{"formula": "H₂S on the fluorinated (111) surface of bixbyite Y₂O₃ carrying 3.1 bridging F atoms per nm²", "case": "coverage 0.52 per nm², reacted: split into SH (on Y) and H (on O), 1 S-H bond opened", "xc": "ωB97M-V//r2SCAN+rVV10", "remark": "not checked against measurements; other products may be lower", "reactive chemisorption energy, gas-phase reference (negative = exothermic) [eV]": -1.95}
{"formula": "amorphous indium-gallium oxide (1:1 In:Ga)", "case": "O atom (bonded to 2 In and 2 Ga at 1.91 to 2.29 Å), undefected host, quenched structure no. 1", "xc": "LAK on r2SCAN geometries", "remark": "such values missed their lab check; a learned potential made the glass", "C_Q (e²qQ/h) of ¹⁷O [MHz]": -2.63}
{"formula": "gas-phase dissociative ionization e⁻ + GeMeEt → GeEt⁺ + CH3 + 2 e⁻", "xc": "B2GP-PLYP-D3(BJ)//ωB97X-D3(BJ)", "remark": "not checked against measurements", "thermochemical threshold at 0 K [eV]": 9.51}
{"formula": "amorphous indium-gallium oxide (1:2 In:Ga)", "case": "O atom (neighbours Ga at 1.87 Å (which has 4 O), Ga at 1.88 Å (3 O), Ga at 2.05 Å (5 O); 3.03 Å from the defect) at an O vacancy (charge +1; the missing O was bonded to 2 Ga; nearest metals Ga at 1.7 Å, Ga at 1.9 Å, Ga at 2.6 Å, In at 3.3 Å and In at 3.6 Å)", "xc": "DFT (r2SCAN)", "remark": "not checked against measurements; a learned potential made the glass; this form is never the stable one in HSE06", "¹⁷O isotropic hyperfine coupling constant [MHz]": -32.1, "smallest-magnitude ¹⁷O A-tensor principal component [MHz]": -16.3, "oxygen-17 principal hyperfine parameter A of intermediate magnitude [MHz]": -16.8, "principal ¹⁷O HFCC (largest in magnitude) [MHz]": -63.1}
{"formula": "fragmentation of surface-bound Ru(acac)(CO)₂ into Ru(CO)₂ and acac adsorbates on ruthenium (0001)", "case": "acac: acetylacetonate", "xc": "harmonic transition-state theory on r2SCAN+rVV10//rev-vdW-DF2", "remark": "the same calculation in rev-vdW-DF2 missed its lab check on barriers", "lg(k_fwd/s⁻¹) at 200 °C": 5.8, "lg(k_fwd/s⁻¹) at 300 °C": 7.3, "lg(k_fwd/s⁻¹) at 400 °C": 8.4, "log10(k_rev/s⁻¹) at 300 °C, per site at unit coverages": 7.7}
{"formula": "Si", "case": "substitutional K", "measured": "Si (Fd-3m): defect level below the conduction band = 0.26 eV (for K, donor)", "xc": "r2SCAN with HSE06 band edges", "(+/0) charge transition level above the VBM [eV]": 0.57, "donor ionization energy (+/0) [eV]": 0.57}
{"formula": "non-crystalline In–Ga–Zn oxide with [In]:[Ga]:[Zn] = 1:3:6", "case": "undefected host, quenched structure no. 2", "xc": "HSE06 ΔSCF on r2SCAN geometries", "remark": "such values missed their lab check; a learned potential made the glass", "avg. O 1s − In 3d BE separation shift (sample minus In₂O₃ crystal) [eV]": 0.17, "shift of the average ΔBE (O 1s − Ga 2p) from its value in crystalline β-Ga₂O₃ [eV]": -0.19, "avg. O 1s − Zn 2p BE separation shift (sample minus ZnO crystal) [eV]": -0.20}
{"formula": "reaction SiOCH3* → CH3O* + Si* on Si-terminated HfSi(210) (axes b < c < a)", "xc": "harmonic transition-state theory on rev-vdW-DF2", "remark": "this method missed its lab check on barriers", "lg(k_fwd/s⁻¹) at 200 °C": 8.8, "lg(k_fwd/s⁻¹) at 300 °C": 9.6, "lg(k_fwd/s⁻¹) at 400 °C": 10.2, "log10(k_rev/s⁻¹) at 300 °C, per site at unit coverages": 6.2}
{"formula": "regular homopolar Si-Si bond near the Si₄O₅N₂/Si(001) interface", "case": "1.0 Å into the Si from interface 1, total charge 0, reaction: Si-Si + NH3 → Si-NH2 + H-Si", "xc": "r2SCAN+rVV10", "remark": "one path at one site in one model; not checked against measurements", "initial-state energy relative to the isolated neutral site and gas-phase NH₃ [eV]": -0.50, "apparent reaction barrier measured from the isolated neutral site and gaseous NH₃ [eV]": 1.86, "final-state energy relative to the isolated neutral site and gas-phase NH₃ [eV]": 0.22}
{"formula": "amorphous HfO₂ with 6.7×10¹⁴ OH/cm²", "case": "reaction O-H* + Hf(NMe2)4 → O-Hf(NMe2)3* + HNMe2 (Hf(NMe2)4 = tetrakis(dimethylamido)hafnium) at a full inhibitor layer of iodoethane (bound by EtI → C2H5* + I*; 1.7 per nm²), 1.19 nm² slab cell, gas phase at 10 Pa", "xc": "transition-state theory on rev-vdW-DF2//r2SCAN+rVV10", "remark": "not checked against measurements; one patch of a glass that a learned potential made; other bonds change too; with estimated vibrations", "log k_b (base 10, backward reaction, s⁻¹) at 250 °C": 9.5, "activation energy from the local Arrhenius slope for gaseous product desorption at 250 °C [eV]": 0.72, "log10 k_des (k_des in s⁻¹) for the gaseous product at 250 °C": 12.3, "log10 of the reactive sticking coefficient at 250 °C": 0.0}
{"formula": "(101̄3) twin in WC-type TaN", "xc": "DFT (r2SCAN)", "remark": "not checked against measurements", "E_GB [J/m2]": 2.234, "excess volume per unit area [angstrom]": 0.31}
{"formula": "4H-SiC", "sg": "P6₃mc", "case": "S incorporated on the Si sublattice, charge-state-specific ground-state geometry", "xc": "DD-r2SCAN", "remark": "not checked against measurements", "lowest principal value of the force dipole tensor at defect charge q = 0 (positive when it dilates the crystal) [eV]": -2.2, "intermediate principal elastic dipole component, charge 0 (sign convention: positive = expansive) [eV]": 1.3, "P_1 in the 0 charge state (elastic dipole principal values ordered P_1 ≥ P_2 ≥ P_3, positive for dilatation of the crystal) [eV]": 18.0}